Calculated properties

## Sr3Ir2In3 (space group Cmcm)
r2SCAN results
absorption cross section per unit volume of a small sphere in water from 400 to 700 nm: 22 μm²/μm³
absorption cross section per unit volume of a small sphere in water from 700 to 1350 nm: 7.7 μm²/μm³

## PtAu5 (space group Cmmm)
r2SCAN results
absorption cross section per unit volume of a small sphere in water from 400 to 700 nm: 24 μm²/μm³
absorption cross section per unit volume of a small sphere in water from 700 to 1350 nm: 4.4 μm²/μm³

## Ca3Cu2Ag4 (space group C2/m)
r2SCAN results
absorption cross section per unit volume of a small sphere in water from 400 to 700 nm: 30 μm²/μm³
absorption cross section per unit volume of a small sphere in water from 700 to 1350 nm: 6.1 μm²/μm³

## Mg4PdAg3 (space group P4/mmm)
r2SCAN results
absorption cross section per unit volume of a small sphere in water from 400 to 700 nm: 18 μm²/μm³
absorption cross section per unit volume of a small sphere in water from 700 to 1350 nm: 1.9 μm²/μm³

## Ti2MoFe5B2 (space group P4/mbm)
r2SCAN results
absorption cross section per unit volume of a small sphere in water from 400 to 700 nm: 7.1 μm²/μm³
absorption cross section per unit volume of a small sphere in water from 700 to 1350 nm: 1.7 μm²/μm³

## W2MoAl (space group P42/mmc)
r2SCAN results
absorption cross section per unit volume of a small sphere in water from 400 to 700 nm: 9.2 μm²/μm³
absorption cross section per unit volume of a small sphere in water from 700 to 1350 nm: 3.6 μm²/μm³

## La2Pd2Zn15 (space group R-3m)
r2SCAN results
absorption cross section per unit volume of a small sphere in water from 400 to 700 nm: 17 μm²/μm³
absorption cross section per unit volume of a small sphere in water from 700 to 1350 nm: 3.7 μm²/μm³

## La2Ni4As3P (space group P-4m2)
r2SCAN results
absorption cross section per unit volume of a small sphere in water from 400 to 700 nm: 17 μm²/μm³
absorption cross section per unit volume of a small sphere in water from 700 to 1350 nm: 7.3 μm²/μm³

## Nd3MnBi5 (space group P63/mcm)
r²SCAN+rVV10 results
absorption cross section per unit volume of a small sphere in water from 400 to 700 nm: 13 μm²/μm³
absorption cross section per unit volume of a small sphere in water from 700 to 1350 nm: 5.1 μm²/μm³

## Co2Zn (space group I4/mmm)
r2SCAN results
absorption cross section per unit volume of a small sphere in water from 400 to 700 nm: 21 μm²/μm³
absorption cross section per unit volume of a small sphere in water from 700 to 1350 nm: 5.1 μm²/μm³

## Ti6NiS2 (space group P-62m)
r2SCAN results
absorption cross section per unit volume of a small sphere in water from 400 to 700 nm: 14 μm²/μm³
absorption cross section per unit volume of a small sphere in water from 700 to 1350 nm: 3.8 μm²/μm³

## ScIrSi2 (space group Pnma)
r2SCAN results
absorption cross section per unit volume of a small sphere in water from 400 to 700 nm: 8.5 μm²/μm³
absorption cross section per unit volume of a small sphere in water from 700 to 1350 nm: 3.7 μm²/μm³